{"formula": "Ga4BiAs3", "sg": "P-43m", "xc": "r2SCAN+rVV10", "bulk modulus B_0 [GPa]": 64}
{"formula": "tetragonal HfZrMoPd", "sg": "#99", "xc": "r²SCAN", "electron occupation of the 4d subshell per palladium atom": 9.2, "occupied Pd 4d band centre relative to E_F [eV]": -3.83}
{"formula": "Mn3B4", "sg": "Immm", "xc": "r2SCAN with spin–orbit coupling", "magnetic anisotropy constant K [MJ/m³]": 0.27, "magnetocrystalline anisotropy energy [meV per magnetic atom]": 0.032, "anisotropy field [T]": 0.47, "dimensionless magnetic hardness (κ)": 0.40, "upper limit of the energy product [kJ/m³]": 361, "spin contribution to the magnetization [T]": 1.44}
{"formula": "orthorhombic NiRu₅Ga₆", "sg": "#71", "xc": "r²SCAN", "reflectance trough wavelength [nm]": 410, "reflectance at the dip minimum [%]": 39}